Computed values

Crystal, Symmetry, Theory, Result
Ag3Ni2O4, P63/mmc, DFT (r2SCAN), E_form -0.7 eV per atom
sulfuryl chloride, Fdd2, hybrid DFT (HSE06), calculated Eg (direct) 5.55 eV
AgF7Ru, Imma, r2SCAN+rVV10, "largest atom-resolved magnetic moment 1.55 μ_B; μ0M 0.00 T; lowest energy among non-FM spin configurations, referenced to FM -79 meV per magnetic atom"
MgBeO2, P-4m2, DFT (r2SCAN), magnetic moment 0.0 μB/atom